Simulation summary

crystal & space group & theory & computed band gap [eV] & expt. \\
\hline
Ag2SnTe2 & R-3m & HSEsol & 0.63 & - \\
stannite-type Cu2ZnGeS4 & - & HSE06 & 1.68 & band gap 2.25 eV (stannite, 300 K, direct) \\